{"formula": "Cs2NbBr4I2", "sg": "I4/mmm", "xc": "WC", "remark": "doubtful: a missing or small moment may come from starting with too little spin, or none", "density of states within about 0.2 eV of the Fermi energy [states/eV per atom]": 1.175}
{"formula": "GaAu2Mg2", "sg": "Immm, No. 71", "xc": "GGA-PBEsol", "density of states within about 0.2 eV of the Fermi energy [states/eV per atom]": 0.281}
{"formula": "Ti2Zr2C3", "sg": "C2/m, No. 12", "xc": "SOGGA11", "density of states within about 0.2 eV of the Fermi energy [states/eV per atom]": 0.440}
{"formula": "ordered Zr1.5Ti1.5Ga", "sg": "P-6m2, No. 187", "xc": "r²SCAN-L", "remark": "doubtful: the average over energy may be far from the value at the Fermi level itself, and can even change the other way", "density of states within about 0.2 eV of the Fermi energy [states/eV per atom]": 0.854}
{"formula": "Ta4ZnPbC2", "sg": "P-6m2", "xc": "r²SCAN", "density of states within about 0.2 eV of the Fermi energy [states/eV per atom]": 0.469}
{"formula": "Mn4Pt3Co", "sg": "C2/m, No. 12", "xc": "HSE", "remark": "not the ground state", "density of states within about 0.2 eV of the Fermi energy [states/eV per atom]": 0.374, "spin polarisation in the vicinity of the Fermi level [%]": -34.53, "largest on-site spin moment [μB]": 4.190}
{"formula": "ZrCo2Sb", "sg": "P63/mmc", "xc": "HSE12", "density of states within about 0.2 eV of the Fermi energy [states/eV per atom]": 0.362}
{"formula": "L21 GaRu2Ti", "xc": "r²SCAN-L", "density of states within about 0.2 eV of the Fermi energy [states/eV per atom]": 0.881, "average band velocity magnitude at E_F [10⁵ m/s]": 3.259}
{"formula": "Co4Pt5In", "sg": "P4/mmm", "xc": "r²SCAN", "density of states within about 0.2 eV of the Fermi energy [states/eV per atom]": 0.742, "spin polarisation in the vicinity of the Fermi level [%]": -61.28, "largest on-site spin moment [μB]": 2.199, "orbital magnetic moment of the most magnetic element [μB]": 0.118}
{"formula": "ScAl2", "sg": "Fd-3m", "case": "on the lattice of TmAl2", "xc": "GGA-PBEsol", "remark": "doubtful", "density of states within about 0.2 eV of the Fermi energy [states/eV per atom]": 0.659}
{"formula": "L12 Co3Pt", "xc": "DFT-LDA", "density of states within about 0.2 eV of the Fermi energy [states/eV per atom]": 1.262, "spin polarisation in the vicinity of the Fermi level [%]": -51.18, "largest on-site spin moment [μB]": 1.604, "magnetocrystalline anisotropy K per atom (K > 0 for an easy axis) [meV/atom]": 0.000, "magnetocrystalline anisotropy constant K (K > 0 for an easy axis) [MJ/m³]": 0.000, "orbital magnetic moment of the most magnetic element [μB]": 0.074, "experiment": "Co3Pt (phase not stated): magnetic anisotropy constant 2 MJ/m³ (K1)"}
{"formula": "PdPt2La3Mg3", "sg": "P-62m, No. 189", "xc": "GGA-PBEsol", "density of states within about 0.2 eV of the Fermi energy [states/eV per atom]": 0.719}
{"formula": "ordered Tl2S0.5Se0.5", "sg": "C2/m, No. 12", "xc": "HSE", "density of states within about 0.2 eV of the Fermi energy [states/eV per atom]": 0.041}
{"formula": "Fe2Si", "sg": "P-3m1, No. 164", "xc": "WC", "density of states within about 0.2 eV of the Fermi energy [states/eV per atom]": 0.560, "spin polarisation in the vicinity of the Fermi level [%]": 58.60, "largest on-site spin moment [μB]": 2.518}
{"formula": "Pt", "xc": "DFT-LDA", "density of states within about 0.2 eV of the Fermi energy [states/eV per atom]": 1.743, "average band velocity magnitude at E_F [10⁵ m/s]": 4.410}
{"formula": "ordered Sn0.5Ge0.5", "sg": "C2/m, No. 12", "xc": "GGA-PBEsol", "density of states within about 0.2 eV of the Fermi energy [states/eV per atom]": 0.039}
{"formula": "L12 TiIr3", "sg": "Pm-3m", "case": "at 6 GPa", "xc": "HSE", "density of states within about 0.2 eV of the Fermi energy [states/eV per atom]": 0.477, "average band velocity magnitude at E_F [10⁵ m/s]": 5.841}
{"formula": "Nb5CN4", "sg": "R-3m, No. 166", "case": "at a pressure of 10 GPa", "xc": "DFT-LDA", "density of states within about 0.2 eV of the Fermi energy [states/eV per atom]": 0.413}
{"formula": "SnNi2PtSc4", "sg": "R-3m, No. 166", "xc": "r²SCAN", "density of states within about 0.2 eV of the Fermi energy [states/eV per atom]": 0.652, "shear modulus (VRH average) [GPa]": 30.63, "Hill Young's modulus E_H [GPa]": 84.22, "C11 [GPa]": 152.5, "C12 [GPa]": 104.3, "C13 [GPa]": 80.69}
{"formula": "Mo4Ru2Nb3", "sg": "P-3m1, No. 164", "xc": "r²SCAN-L", "remark": "doubtful", "density of states within about 0.2 eV of the Fermi energy [states/eV per atom]": 1.024}
{"formula": "ordered Hf0.2Ti0.8W", "sg": "P4/mmm, No. 123", "xc": "GGA-PBEsol", "density of states within about 0.2 eV of the Fermi energy [states/eV per atom]": 1.505, "shear modulus (VRH average) [GPa]": 42.59, "Hill Young's modulus E_H [GPa]": 119.2, "C11 [GPa]": 242.2, "C12 [GPa]": 163.5, "C13 [GPa]": 181.6}
{"formula": "α-Pd3Nb", "case": "at a pressure of 8 GPa", "xc": "AM05", "density of states within about 0.2 eV of the Fermi energy [states/eV per atom]": 0.446, "average band velocity magnitude at E_F [10⁵ m/s]": 4.729}
{"formula": "NiPd2Si4", "sg": "C2/m, No. 12", "case": "uniaxial strain ε = +1.6% along [100]", "xc": "DFT-LDA", "density of states within about 0.2 eV of the Fermi energy [states/eV per atom]": 0.342}
{"formula": "ReTe2", "sg": "P6_3/mmc, No. 194", "xc": "rev-vdW-DF2", "density of states within about 0.2 eV of the Fermi energy [states/eV per atom]": 0.902}